formula & symmetry & case & functional & remark & result & expt. \\
\hline
Sc3InS & Pnma & (201) surface & r2SCAN & - & r2SCAN E_ads(H2, molecular) -0.39 eV & - \\
InMo3Te3 & P6_3/m & - & r2SCAN & - & rigidity modulus 21 GPa; E-modulus 53 GPa & - \\
Fe3AlGe & R-3m & (0001) surface & r2SCAN & - & r²SCAN ΔE_ads(H) -0.873 eV; ΔE_ads(CO) at the r²SCAN level -1.78 eV; ΔE(H*) − ΔE(CO*) computed with r2SCAN 0.91 eV & - \\
perovskite CaNbO3 & - & - & r2SCAN+rVV10 & - & formation energy from the elements -3.1 eV/atom & - \\
Ba4Ag & P4/nbm & - & r2SCAN & - & largest site-resolved magnetic moment 0.08 μB; spontaneous magnetization 0.00 T; magnitude of the spin polarization at the Fermi level 0.00 %; min(E_non-FM) − E_FM -14 meV per magnetic atom & - \\
CeScO3 & Pnma & - & r2SCAN & the magnetic order is undecided & total magnetic moment per atom 0.2 μB per atom & - \\
Nb4WSi3 & I4/mcm & - & r2SCAN & - & total magnetic moment per atom 0.0 μB per atom & - \\
MnCo4Ga5 & P4/mmm & (100) slab & r2SCAN & - & surface energy σ 2.0 J m⁻² & - \\
ZrNbGe & I4/mmm & - & r2SCAN & - & formation energy from the elements -0.8 eV/atom & - \\
BaZn2O3 & Cmc2_1 & - & r2SCAN & - & density 5.83 g cm⁻³; signed distance to the hull of all other phases (positive above) 9 meV/atom & - \\
Sr3Al2O6 & R3 & - & r2SCAN & - & rigidity modulus 41 GPa; E-modulus 107 GPa & - \\
NdOSe & Cmce & - & r2SCAN+D4 & - & bulk modulus B 97 GPa & - \\
ordered Hg0.5Cd0.5Te & P-4m2 & interstitial F (F_i) & the study of a defect (r2SCAN+rVV10, against HSE06's band edges) & - & defect formation energy at mid-gap under the most favorable growth conditions 1.01 eV; ΔE_f of the interstitial (E_F at mid-gap, μ of the pure element) -2.27 eV & - \\
Hf3GeN & Cmcm & interstitial N & r2SCAN & - & E_bind (single N interstitial) 0.91 eV; volume occupied by a single inserted N atom 9.1 Å3; net spin moment change of the simulation cell after inserting one nitrogen atom 0.00 μB & - \\
ordered Ba0.25Ca0.75Ti2F10 & Cm & - & PBE0 & - & total magnetic moment per atom 0.0 μB per atom & - \\
Zr3Ir2In3 & P-62m & - & r2SCAN & - & volume 20 Å³/atom & - \\
Ba2Mg5Pb3 & Ibam & - & r2SCAN & - & formation energy E_f of the most favorable swap defect between two different elements 0.51 eV & - \\
Ag2CuSbSe4 & I-42m & - & r2SCAN+rVV10, with faces that a learned potential relaxed and DFT didn't & - & 5 nm particle formation energy from slabs optimized with a machine learning potential rather than DFT -0.057 eV/atom & - \\
Sc4As3S & Cmmm & - & r2SCAN+rVV10 & - & rigidity modulus 67 GPa; E-modulus 164 GPa & - \\
B20 CoSi & - & (110) slab, non-spin-polarized & r2SCAN & - & WF 5.1 eV & CoSi (P213): work function 4.87 eV (polycrystal) \\
PbCu3Ni4V16O48 & C2 & - & r2SCAN & - & bulk modulus B 65 GPa & - \\
HfAl & Fm-3m & - & r2SCAN & - & volume 21 Å³/atom & - \\
Sb4O5Br2 & P2_1/c & - & r2SCAN+rVV10 & - & total magnetic moment per atom 0.0 μB per atom & - \\
HfVAs & I4/mmm & (112) slab & r2SCAN & - & r2SCAN E_ads(CH4, molecular) -0.20 eV & - \\
RuIr2Si2 & P-3m1 & (10-13) slab & r2SCAN & - & surface energy σ 2.3 J m⁻² & - \\
spinel Na2WO4 & - & - & r2SCAN+rVV10 & - & energy separation to the next conduction band at the CBM 0.13 eV; closest approach in energy of the top valence band to the next lower band around the VBM 0.00 eV; hole effective mass in the lightest direction 6.86 mₑ; m_h* along the heaviest direction 6.86 mₑ; energy separation between the VBM and the opposite-spin valence band edge 0.00 eV; vertical energy spacing from the valence band edge to the next band below 0.00 eV & - \\
Al7TiW12O48 & P1 & - & r2SCAN & - & density 5.04 g cm⁻³; signed distance to the hull of all other phases (positive above) 27 meV/atom; atomization energy per atom 6.44 eV/atom & - \\
Hf4NiGe4 & Pnma & (010) surface, no spin & PBEsol & - & WF 4.6 eV & - \\
Fe2Ga3 & P-3m1 & - & r2SCAN & - & elongation of the Wulff polyhedron 1.1; flatness of the equilibrium crystal shape 1; fractional area of the dominant set of symmetry-equivalent faces on the Wulff polyhedron 31 %; ⟨γ⟩_Wulff 1.39 J m⁻²; 5 nm particle formation energy 0.058 eV/atom; particle sphericity from the Wulff construction 0.96 & - \\
matlockite-type CaClF & - & - & r2SCAN & - & bulk modulus B 56 GPa & - \\
Ag2CdSiTe3S & Cm & - & r2SCAN+rVV10 & - & volume 28 Å³/atom & - \\
ullmannite (NiSbS) & - & - & r2SCAN & - & rigidity modulus 57 GPa; E-modulus 144 GPa & - \\